First-principles data

* H in an interstitial position in amorphous In-Ga-Sn-Zn oxide (In:Ga:Sn:Zn = 2:1:1:2): HSE06 (remark: a learned potential made the glass; not checked against measurements; only 9 of 18 sites gave a value; in r2SCAN it would probably ionise first at some sites; a larger cell would probably lower r2SCAN's barrier at most sites) σ of the lowest single-hop energy barrier over sites, metal-bound H → hydroxyl, charge -1 0.37 eV
* fluorine-on-oxygen substitutional defect in InGaZnO4 (amorphous, 270 K/ps cooling), host O site with Ga/In/Ga/In neighbours originally at 1.88/2.18/2.22/2.30 Å, E_F at CB minimum, w.r.t. ½F2 and ½O2: HSE06 (relaxed in HSE06) (remark: a learned potential made the glass; not checked against measurements; one site in one model; may include the glass's own relaxation; includes a lasting rearrangement of the glass) defect formation energy, q = -1 -0.46 eV